{"compound": "gas-phase dissociative electron attachment e⁻ + InPhCl2 → InPhCl⁻ + Cl", "method": "PBE0-D3(BJ)//ωB97X-D3(BJ)", "remark": "not checked against measurements", "Eth (thermochemical, 0 K) [eV]": 1.58}
{"compound": "Sc-doped polar orthorhombic ZrO₂ (Pca2₁) with Sc on 6.25% of cation sites and charge-compensating vacancies on 1.56% of O sites", "system": "zero stress, single Zr₃₀Sc₂O₆₃ SQS, homogeneous polarization switching via Pbcm, O ions crossing the cation planes", "method": "DFT-PBEsol", "remark": "not checked against measurements", "switching barrier Eb [meV per formula unit]": 135.2, "energy of the switched state referenced to the as-built state, dopants staying on the same sites [meV per formula unit]": 1.5, "Ps along c (ΔP/2) [μC cm⁻²]": 66.2}
{"compound": "HfO₂ in the tetragonal P42/nmc phase with 6.25% tellurium substitution on the cation sublattice", "system": "relaxed lattice parameters and positions (zero stress), one Hf₃₀Te₂O₆₄ SQS, no configurational averaging", "method": "DFT (LDA)", "remark": "not checked against measurements; the tetragonal cell is distorted, and is tetragonal only on average", "mean optical dielectric constant": 5.33}
{"compound": "gas-phase reaction Si(tBu)Cl3 → SiCl3 + tBu", "method": "a collision-limit estimate on ωB97M-V//PBE0-D3(BJ)", "remark": "not checked against measurements", "upper-limit estimate of log10(k∞ / s⁻¹) at T = 200 °C": -19.5, "upper-limit estimate of log10(k∞ / s⁻¹) at T = 300 °C": -12.5, "upper-limit estimate of log10(k∞ / s⁻¹) at T = 400 °C": -7.6}